Crystal & Space group & System & Functional & Remark & γ_surf [J m-2] & lab value \\
\hline
magnesium orthostannate (100) surface & Pbam, no. 55 & film 13.0 angstroms in thickness & SevenNet-0 (machine-learned potential) & - & 1.42 & - \\
ordered Sn0.5Si0.5O2 (010) surface & Cmmm, no. 65 & film 6.4 angstroms in thickness & DFT (PBEsol) & - & 1.07 & - \\
Ta2HfV2C5 (010) surface & Immm, no. 71 & film 4.4 angstroms in thickness & DFT (PBE) & doubtful: it includes the strain energy of another functional's geometry & 1.61 & - \\
sinoite (disilicon dinitride oxide) & - & (010)-oriented surface, film 8.3 angstroms in thickness & SevenNet-l3i5 (machine-learned potential) & - & 2.08 & - \\
Ti3Al & P63/mmc & (0001) surface, 11.5 Å film & r2SCAN meta-GGA & doubtful: it includes the strain energy of another functional's geometry & 2.20 & - \\
InAlCO (11-20) surface & P3m1, no. 156 & film 8.7 angstroms in thickness & MACE-MPA-0 (machine-learned potential) & - & 0.03 & - \\
MgCdTe2 & P3m1 & (11-20) surface, 4.6 Å film & DFT (PBEsol) & - & 0.27 & - \\
wurtzite gallium nitride (10-10) surface & - & film 8.4 angstroms in thickness & PET-OMAD-S (machine-learned potential) & - & 1.70 & - \\
hexagonal close-packed rhodium (0001) surface & - & film 15.2 angstroms in thickness & DFT (PBEsol) & - & 2.33 & - \\
Zn2BeS2Te (010) surface & Imm2, no. 44 & film 7.8 angstroms in thickness & PBE+D3(BJ) & doubtful: it includes the strain energy of another functional's geometry & 0.63 & - \\
corundum-type indium oxide (0001) surface & R-3c, no. 167 & film 7.3 angstroms in thickness & SevenNet-0 (machine-learned potential) & - & 0.93 & - \\
PdNiBi2 & P-3m1 & (10-10) surface, 14.7 Å film & PET-OMat-S (machine-learned potential) & - & 0.66 & - \\
ordered HgSe0.5Te0.5 (110) surface & Pmc2_1, no. 26 & film 7.8 angstroms in thickness & PET-MAD-S 1.6 (machine-learned potential) & - & 0.16 & - \\
wurtzite indium nitride (10-10) surface & - & film 12.4 angstroms in thickness & DFT (PBEsol) & doubtful: it includes the strain energy of another functional's geometry & 1.38 & - \\
zinc-blende gallium phosphide (110) surface & - & film 9.6 angstroms in thickness & PBE+D3(BJ) & - & 1.02 & surface energy 1.9 J/m² (zinc-blende, (110) face) \\
WSiC2 (11-20) surface & P3m1, no. 156 & film 4.6 angstroms in thickness & r2SCAN meta-GGA & doubtful: it includes the strain energy of another functional's geometry & 2.15 & - \\
AgW2 (11-20) surface & P-3m1, no. 164 & film 6.9 angstroms in thickness & DFT-LDA & doubtful: it includes the strain energy of another functional's geometry & 2.84 & - \\
WTi (010) surface & Cmmm, no. 65 & film 9.1 angstroms in thickness & PBE+rVV10L & doubtful: it includes the strain energy of another functional's geometry & 2.74 & - \\
NiCuSe2S2 & P2/m & (110) surface, 8.7 Å film & SevenNet-l3i5 (machine-learned potential) & - & 0.13 & - \\
cubic boron phosphide (110) surface & - & film 14.4 angstroms in thickness & DFT (PBE) & doubtful: it includes the strain energy of another functional's geometry & 1.98 & - \\
Hg2P3Cl & C2/c & (001) surface, 3.7 Å film & DFT (PBE) & doubtful: it includes the strain energy of another functional's geometry & 0.38 & - \\
PbTl (11-20) surface & R-3m, no. 166 & film 5.1 angstroms in thickness & DFT-LDA & - & 0.51 & - \\
TiHf2C3 (10-10) surface & P-3m1, no. 164 & film 11.1 angstroms in thickness & DFT (PBE) & doubtful: it includes the strain energy of another functional's geometry & 3.88 & - \\
scandium oxide (0001) surface & R-3c, no. 167 & film 7.1 angstroms in thickness & DFT-LDA & doubtful: it includes the strain energy of another functional's geometry & 1.34 & - \\